Calculated properties

## ScAlCO [R-3m], point defect As(C), 1 of 8 replaced
LDA results
remark: doubtful: it includes the strain energy of another functional's geometry
substitution energy: 0.90 eV

## Li2O [Fm-3m], point defect Na(Li), 1 of 16 replaced
r2SCAN+D3(BJ) results
remark: doubtful: it includes the strain energy of another functional's geometry
substitution energy: 1.73 eV

## SnSiGe2 [R3m], Sb substituting for Sn, 1 in 7
PET-MAD-S 1.6 (machine-learned potential) results
substitution energy: 0.33 eV

## CdZnS2 [R3m], Al substituting for Zn (site 2 of 2), 1 in 8
MACE-MPA-0 (machine-learned potential) results
substitution energy: -0.15 eV

## In2AlGaAs3Sb [Pm], point defect Zn(Al), 1 of 4 replaced
PBEsol results
substitution energy: 0.49 eV

## TiN [I4/mmm], point defect C(N), biaxial ε∥ = -0.75% on (001), doping level 1/16
PBEsol results
substitution energy: 1.93 eV

## YScInN3 [P3m1], Sr substituting for Y, 1 in 4
PBE results
substitution energy: 3.63 eV

## Y3Sc4N7 [R3m], point defect Zr(Y) (site 3 of 3), 1 of 9 replaced
r2SCAN+D3(BJ) results
substitution energy: -0.74 eV

## InSn [Pm-3m], point defect Ge(In), 1 of 16 replaced
r2SCAN results
remark: doubtful
substitution energy: 0.29 eV

## AgAuF4 [Fmmm], point defect K(Ag), 1 of 4 replaced
LDA results
substitution energy: -4.38 eV

## AuInSeTe [R3m], point defect Pb(In), 1 of 7 replaced
PBE results
substitution energy: -0.13 eV

## diamond-cubic Ge [Fd-3m], B substituting for Ge, 1 in 54
PBE results
remark: doubtful
substitution energy: 1.05 eV

## Cd2SSe [R3m], F substituting for S, 1 in 7
SevenNet-0 (machine-learned potential) results
substitution energy: -1.61 eV

## cinnabar HgTe [P3121], point defect In(Hg), 1 of 12 replaced
PBE results
substitution energy: 0.06 eV

## InGaAlAs3 [Pm], point defect Zn(Al) (site 1 of 2), 1 of 4 replaced
PBEsol results
substitution energy: 0.96 eV

## chalcopyrite AgInS2 [I-42d], Pt substituting for Ag, 1 in 8
SevenNet-0 (machine-learned potential) results
substitution energy: 0.62 eV

## CdZn3S3Se [P3m1], Al substituting for Zn (next to 4 S), under +3% of biaxial strain in the (0001) plane (on the ordered crystal's own axes), 1 in 12
SevenNet-0 (machine-learned potential) results
substitution energy: -0.56 eV

## 4H-Ag [P63/mmc], point defect Pt(Ag) (site 2 of 2), 1 of 36 replaced
PBEsol results
remark: doubtful: it includes the strain energy of another functional's geometry
substitution energy: 0.12 eV

## gamma-HMnO2 [P21/c], point defect Cl(O) (3-fold site), 1 of 16 replaced
r2SCAN results
substitution energy: 2.79 eV

## Ta3NbAs3P [C2], point defect W(Nb), 1 of 4 replaced
PET-OMAD-S+D3(BJ) (machine-learned potential) results
substitution energy: 1.47 eV

## TiPtSi2 [Pm], point defect Au(Pt) (site 2 of 4), 1 of 8 replaced
PBEsol results
substitution energy: 1.33 eV

## marcasite CrSb2, point defect Sn(Sb), 1 of 16 replaced
MACE-MPA-0 (machine-learned potential) results
remark: not the ground state
substitution energy: 0.37 eV

## ordered Ga0.5Al0.5Sb [R3m], point defect Ge(Ga), 1 of 7 replaced
PBE results
substitution energy: 0.97 eV

## Hf3Zr3C2N2 [P1], point defect S(N) (next to 4 Hf and 2 Zr), 1 of 6 replaced
AM05 results
remark: doubtful: it includes the strain energy of another functional's geometry
substitution energy: 1.65 eV

## GeSi2 [P-3m1], point defect Ga(Si) (next to 1 Ge and 3 Si), -1.2% equibiaxial strain in (0001) ∥ cubic {111}, replacing 1 in every 36
SevenNet-0 (machine-learned potential) results
substitution energy: 0.14 eV

## Mg2Cd4S5Se [P3m1], Ag substituting for Mg (next to 1 S and 3 Se), 1 in 6
LDA results
remark: doubtful: it includes the strain energy of another functional's geometry
substitution energy: 3.75 eV

## Al3Ir [P63/mmc], Mo substituting for Al, 1 in 36
PBE results
substitution energy: -0.12 eV

## TiNb2TaC4 [P2/m], W substituting for Ta, 1 in 4
r2SCAN results
substitution energy: 1.72 eV

## In6P5As [C222], point defect Mg(In) (next to 1 As and 3 P), 1 of 12 replaced
r2SCAN+D3(BJ)-ATM results
substitution energy: 0.28 eV

## γ-brass Ag5Zn8, point defect Al(Zn) (12-fold site), 1 of 16 replaced
PBEsol results
substitution energy: -0.16 eV

## TiMoAl6 [P4/mmm], point defect Zr(Ti), biaxial ε∥ = -1.2% on (001), doping level 1/4
PBEsol results
substitution energy: 0.02 eV

## A15 V3Al, point defect Pb(Al), 1 of 8 replaced
r2SCAN+rVV10 results
remark: doubtful: it includes the strain energy of another functional's geometry
substitution energy: 1.38 eV